Simulation summary

| compound | space group | case | method | remark | CBM effective mass [m_0] |
|---|---|---|---|---|---|
| beta-NaFeO2-type LISe | - | -3% biaxial strain in (010), no Poisson relaxation | r2SCAN+rVV10 | - | 0.25 |
| trigonal ZrSnS3Se | P3m1, No. 156 | +0.75% biaxial strain parallel to (0001) | rev-vdW-DF2 | - | 0.58 |
| monoclinic NiSnNb2O8 | C2/m, No. 12 | +1% biaxial strain in (001), no Poisson relaxation | PBE | doubtful | 5.83 |
| Sc2BiAlO6 | P-6m2 | - | r2SCAN | doubtful | 2.18 |
| hexagonal AlB2N3 | P63/mmc, No. 194 | external pressure of 3 GPa | PBE+D3(BJ) | - | 0.55 |
| karrooite (magnesium dititanate) | - | -2% biaxial strain parallel to (100) | GFN1-xTB (tight binding) | doubtful | 2.33 |
| MgCd2Zn3O6 | Cm | +3.6% biaxial strain in the (100) plane | r2SCAN | - | 0.18 |
| triclinic SbAsNb2O8 | P1, No. 1 | - | PBEsol | - | 1.40 |